First-principles data

We ran DFT (PBEsol) on the band of the bend of SiH bonded to Ge and two Si (2 modes per cell) at the reacting site before the step GeH3* → GeH* + H2(g) (at two bonded surface atoms (Ge-GeH3 and Ge-H)) on otherwise H-covered Si(110) (1.3 nm² cell) (remark: not checked against measurements; rough, from few k-points) and found that its total in-plane IR intensity per cell (both components added) is 600 km/mol.
When the Ga + Ga system (two neutral atoms in free space) (lowest electronic state found, head-on collision, by centre-of-mass energy) is calculated with scalar-relativistic MP2 (remark: not checked against measurements), the r_min(E = 1 eV) is 1.832 Å, the r_min(E = 3 eV) is 1.706 Å, the r_min(E = 10 eV) is 1.493 Å, the r_min(E = 30 eV) is 1.257 Å, the r_min(E = 100 eV) is 1.003 Å and the r_min(E = 300 eV) is 0.795 Å.
We ran RPBE//rev-vdW-DF2 on triclinic MoOCl₄ in P1̄ (remark: not checked against measurements; has imaginary modes) and found that its ΔE_f (from solid Mo and O₂ gas and Cl₂ gas) is -1.02 eV atom⁻¹.
When the gas-phase reaction AlCl → Al + Cl is calculated with a collision-limit estimate on CCSD(T)//PBE0-D3(BJ) with Lindemann falloff (remark: not checked against measurements), the log10 of an upper bound on the rate constant in s⁻¹ at 300 °C, in 100 Pa of N₂ is -38.0.
We ran LAK on r²SCAN geometries on an O atom (bonded to 2 Ga and 1 Zn at 1.86 to 2.00 Å) in Ga-Zn-O in the amorphous phase (Ga:Zn at. ratio 2:1) (defect-free, quenched sample 1) (remark: such values missed their lab check; a learned potential made the glass) and found that its ¹⁷O QCC (C_Q) is 3.07 MHz.
We ran ωB97M-V//ωB97X-D3(BJ) on the gas-phase ion-pair formation e⁻ + HfFCl2 → HfCl2⁺ + F⁻ + e⁻ (remark: not checked against measurements) and found that its thermochemical threshold at 0 K is 10.97 eV.
We ran PBEsol on HSE06 geometries on a Si vacancy (charge +1; spin moment 1 μB; 3.9 Å into the 4H-SiC from the interface at the C face (000-1) of 4H-SiC; nearest its centre are C at 0.4 Å, C at 1.7 Å and C at 1.7 Å) in a stack of SiO₂/4H-SiC stack with (0001) and (000-1) interfaces (model 4) (remark: atoms' shifts narrowly missed their lab check; one small model of the interface; atoms move off their sites) and found that its initial-state Si 2p core-electron binding energy shift (ΔCEBE) induced by the defect on one atom lying 3.1 Å from its centre, the higher in value of 2 classes at that radius is 0.94 eV, its initial-state contribution to the defect-induced Si 2p binding-energy shift ΔE_B of an individual atom 3.2 Å from the defect center (algebraically lower of 2 distinct shifts at that distance) is 0.24 eV, its defect-induced ΔE_B(Si 2p) (initial state, averaged over 2 atoms 3.2 Å from the defect center, higher of 2 distinct values there) is 0.93 eV and its C 1s ΔBE due to the defect (initial state, single atom, r = 3.4 Å from the defect centre) is 0.17 eV.
We ran HSE06 ΔSCF on r²SCAN geometries on the O atom (of those within 4 Å) whose 1s level changes most at an O vacancy (charge +2) in amorphous InGaZnO_x (In/Ga/Zn molar ratio 1/2/1) (remark: not checked against measurements; a learned potential made the glass; some sites include a lasting rearrangement of the glass) and found that its intersite spread in the chemical shift of the O 1s photoelectron binding energy (1σ, 16 sites) is 0.44 eV.
When Ce at a substitutional site (CeC) in cubic diamond (C) is calculated with DD-RSH-CAM (remark: not converged with the cell's size; not checked against measurements), the PL FWHM (300 K, electron capture, initial charge +1) is 0.45 eV.
We ran transition-state theory on r²SCAN+rVV10 on the reaction AlMe2(OiPr) → AlMe(OiPr)* + Me* (AlMe2(OiPr) = isopropoxodimethylaluminium) at a full inhibitor layer of bis(dimethylamino)dimethylsilane (bound by SiMe2(NMe2)2 → SiC4H12N* + C2H6N*; 1.3 per nm²) on clean W(110) (1.48 nm² cell, gas at 10 Pa) (remark: not checked against measurements; from a constrained structure, not a true saddle; other bonds change too; the inhibitors move aside, over an unknown barrier; the top may be a constrained point on the way into the layer; with estimated vibrations) and found that its base-10 logarithm of the per-site net rate in s⁻¹ at 150 °C, assuming no competing reactions is -12.2, its base-10 logarithm of the per-site net rate in s⁻¹ at 250 °C, assuming no competing reactions is -10.3 and its base-10 logarithm of the per-site net rate in s⁻¹ at 350 °C, assuming no competing reactions is -9.0.
We ran transition-state theory on optB88-vdW//r²SCAN+rVV10 on the reaction [C6H6N]* + HfI4 → I* + [C6H6N]HfI3 at a full inhibitor layer of aniline (bound by aniline + OH* → C6H6N* + H2O; 4.2 per nm²), less one molecule per cell, on amorphous HfO₂ with 6.7 OH/nm² (1.19 nm² cell, gas at 10 Pa) (remark: not checked against measurements; from a constrained structure, not a true saddle; in the adsorbed product the ligand only bridges to the surface; one patch of a glass that a learned potential made; the constraint may raise the top; with estimated vibrations) and found that its log10(k_rev/s⁻¹) at 250 °C is 10.5.
When an In atom (bonded to 5 O; to 6 O without the defect; 2.06 Å from the defect) at an O vacancy (charge +2; the missing O was bonded to 1 In and 2 Ga; nearest metals In at 2.1 Å, Ga at 2.2 Å, Ga at 2.3 Å, Ga at 2.7 Å and Ga at 3.2 Å) in In-Ga-O in the amorphous phase (In:Ga at. ratio 1:1) is calculated with LAK on r²SCAN geometries (remark: such values missed their lab check, which had only other elements; a learned potential made the glass; includes a lasting rearrangement of the glass), the ¹¹⁵In quadrupole coupling C_Q (eQV_zz/h) is 313 MHz.
When the ligand transfer F* + AlCl(CH3)2 → CH3* + AlFCl(CH3), which hands CH3 to a top Zr atom (originally bonded to 5 F and 3 O) on fluorinated m-ZrO₂(1̄11), F areal density 18.0 × 10¹⁴ cm⁻² (1.33 nm² cell) is calculated with transition-state theory on r²SCAN+rVV10 (remark: this method missed its lab check on barriers; a higher saddle may lie on the way; a lower path may exist; the barrier may be largely the molecule's release from another site; the products lie above the transition state; the starting site has a lower form; the surface is metastable, as it has a lower form), the log10 of the gas-surface reaction rate per open site in s⁻¹ at 1 Torr and 350 °C, gas phase as the initial state is -0.4, the log10 of the rate constant (s⁻¹) from the adsorbed state at 150 °C is -3.3, the log10 of the rate constant (s⁻¹) from the adsorbed state at 250 °C is -0.4 and the log10 of the rate constant (s⁻¹) from the adsorbed state at 350 °C is 1.5.
When Ge-doped wurtzite Al₀.₆₇Sc₀.₃₃N with Ge on 6.25% of cation sites and charge-compensating vacancies on 2.08% of cation sites (stress-free, one quasi-random Al28Sc16Ge3N48 cell, lowest unconstrained path found for polarization reversal in 48 formula units) is calculated with r2SCAN meta-GGA (remark: not checked against measurements), the polarization reversal barrier is 63.7 meV per formula unit.
When one impact of a neutral 25 eV Ar atom on restructured amorphous Si₃N₄ with fluorine and NH (incident along the normal, aimed at a point 0.1 Å from the middle of the widest gap between the top atoms, on a line that passes 0.24 Å from H 1.7 Å below the top and 0.37 Å from N 2.5 Å below the top, slab at 0 K, at the moment of the greatest force on the projectile) is calculated with r²SCAN+rVV10 on r²SCAN geometries (remark: not checked against measurements; one trajectory, not a mean; a learned potential made the glass), the potential energy V (zero for the slab at rest with the projectile far away) is 8.04 eV.
When the reaction Al(CH3)2(Cp)* → Al(CH3)(Cp)* + CH3* on Al-terminated γ-TiAl(110) is calculated with harmonic transition-state theory on RPBE//rev-vdW-DF2 (remark: the saddle has no imaginary mode on a rigid slab), the log10 of the reverse reaction rate per site in s⁻¹ at unit coverages and 300 °C is 9.0 and the log10 of the reaction probability per incident gas molecule at 300 °C is -8.0.